Ag₂MnSnS₄ (space group I-4) by hybrid DFT (HSE06) → calculated band gap 1.8 eV; vs experimental value: Ag2MnSnS4 (monoclinic): band gap 2.0 eV